Simulation summary

SmS₂ (samarium disulfide) (No. 14)
functional: r2SCAN+rVV10
density: 5.65 g cm⁻³
ΔE vs. competing phases: -1 meV per atom
measured: SmS2 (cubic): density 5.66 g/cm³